First-principles data

harmonic transition-state theory on RPBE//rev-vdW-DF2 run on transfer of H from adsorbed Mo((CH₃)₃CN)2Cl₂ to the surface, giving Mo(CH₃C(CH₂)(CH₃)N)((CH₃)₃CN)Cl₂* and H*, on Mo(110) carrying 6.8 Cl per nm², cell cross-section 1.75 nm^2 (remark: may be too fast, as any rise to the separated fragments isn't counted) finished: log10 of the reaction probability per collision from the gas (300 °C, if the layer doesn't block it) = -39.3
harmonic transition-state theory on r2SCAN+rVV10//rev-vdW-DF2 run on AlI₃* → AlI₂* + I* on Al/Ni-terminated NiAl(110) with 1.2 iPr-dad per nm², 1.64 nm² cell, iPr-dad: 1,4-diisopropyl-1,4-diazabutadiene (remark: the same calculation in rev-vdW-DF2 missed its lab check on clean surfaces' barriers; an earlier saddle may be higher; may be too fast, as any rise to the separated fragments isn't counted) finished: log10 of the reaction probability per collision from the gas (300 °C, if the layer doesn't block it) = 0.0
harmonic transition-state theory on RPBE//rev-vdW-DF2 run on the reaction HCOOH* → CHOH* + O* on Ir(211) precovered with 1.8 CH2CHCH2 per nm², 1.09 nm² cell (remark: any barrier to entering the layer is left out) finished: log10 of the reaction probability per collision from the gas (300 °C, if the layer doesn't block it) = -10.2
harmonic transition-state theory on RPBE//rev-vdW-DF2 run on reaction Rh(hfac)(CO)2* → Rh(CO)2* + hfac* on Rh(111) precovered with 15.9 Zn per nm², 1.57 nm² cell, hfac: hexafluoroacetylacetonate (remark: may be too fast, as any rise to the separated fragments isn't counted) finished: log10 of the reaction probability per collision from the gas (300 °C) = -20.7
harmonic transition-state theory on rev-vdW-DF2 run on reaction Ru(dmbd)(CO)3* → Ru(CO)3* + dmbd* on Al-terminated RuAl(100) precovered with 22.3 Ru per nm², 1.61 nm² cell, dmbd: 2,3-dimethylbutadiene (remark: this method missed its lab check on clean surfaces' barriers; the surface itself rearranges; the layer rearranges into a higher form than its reference, and a lower one may exist; the search may have missed a lower arrangement of the layer; no saddle was found on the path; may be too fast, as any rise to the separated fragments isn't counted) finished: log10 of the reaction probability per collision from the gas (300 °C) = 0.0
harmonic transition-state theory on optB88-vdW//rev-vdW-DF2 run on reaction Ru(CH2CHCHCH2)(PhEt)* → Ru(CH2CHCHCH2)* + PhEt* on Ru(10-15) precovered with 5.9 NH per nm², 1.69 nm² cell, PhEt: ethylbenzene (remark: the same calculation in rev-vdW-DF2 missed its lab check on clean surfaces' barriers; the barrier may be far too high, as the path may not begin at the reactant's lowest pose; the layer rearranges into a higher form than its reference, and a lower one may exist; the search may have missed a lower arrangement of the layer; may be too fast, as any rise to the separated fragments isn't counted) finished: log10 of the reaction probability per collision from the gas (300 °C, if the layer doesn't block it) = 0.0
harmonic transition-state theory on rev-vdW-DF2 run on Cl loss from SiCl₄* to give SiCl₃* and Cl* on the Si-terminated (112) facet of tetragonal-phase WSi₂ already carrying 12.1 O adatoms per nm², cell cross-section 1.24 nm^2 (remark: this method missed its lab check on clean surfaces' barriers; the barrier may be too high, as the path starts above the reactants' lowest state; the surface itself rearranges; the layer rearranges into a higher form than its reference, and a lower one may exist; may include a further rebuilding of the surface; the barrier may be too low, as DFT didn't follow the whole path; may be too fast, as any rise to the separated fragments isn't counted) finished: log10 of the reaction probability per collision from the gas (300 °C, if the layer doesn't block it) = -17.3
harmonic transition-state theory on r2SCAN+rVV10//rev-vdW-DF2 run on reaction Ti(N(CH3)2)3(Cp)* → Ti(cyclo[CCHCHCHCH])(N(CH3)2)3* + H* on Si-terminated C54-TiSi2(111) precovered with 17.6 Ti per nm², cell cross-section 1.82 nm^2 (remark: the same calculation in rev-vdW-DF2 missed its lab check on clean surfaces' barriers; the program warned about an electronic state; may be too fast, as any rise to the separated fragments isn't counted) finished: log10 of the reaction probability per collision from the gas (300 °C) = 0.0
harmonic transition-state theory on RPBE//rev-vdW-DF2 run on reaction Cu(P(CH3)3)(Cp)* → Cu(P(CH3)3)* + (Cp)* on Al-terminated θ-CuAl2(001) precovered with 21.9 Cu per nm², cell cross-section 1.83 nm^2 (remark: the layer has a lower arrangement that the search missed; the saddle has no imaginary mode on a rigid slab; the layer is metastable; may be too fast, as any rise to the separated fragments isn't counted) finished: log10 of the reaction probability per collision from the gas (300 °C) = -0.1
harmonic transition-state theory on optB88-vdW//rev-vdW-DF2 run on CoH(PF₃)₄* ⟶ CoH(PF₃)₃* + PF₃* on Co/Si-terminated CoSi(100) with a N(CH₃)₂ areal density of 2.6 per nm², cell cross-section 1.56 nm^2 (remark: the same calculation in rev-vdW-DF2 missed its lab check on clean surfaces' barriers; only an estimate, as no saddle converged; may be too fast, as any rise to the separated fragments isn't counted) finished: log10 of the reaction probability per collision from the gas (300 °C, if the layer doesn't block it) = -6.6
harmonic transition-state theory on r2SCAN+rVV10//rev-vdW-DF2 run on reaction AlH3(N(CH3)3)* → AlH2(N(CH3)3)* + H* on Al-terminated Al3Ta(110) precovered with 17.9 Ta per nm², cell cross-section 1.4 nm^2 (remark: the same calculation in rev-vdW-DF2 missed its lab check on clean surfaces' barriers; no saddle, as the path falls straight to the products; may be too fast, as any rise to the separated fragments isn't counted) finished: log10 of the reaction probability per collision from the gas (300 °C) = 0.0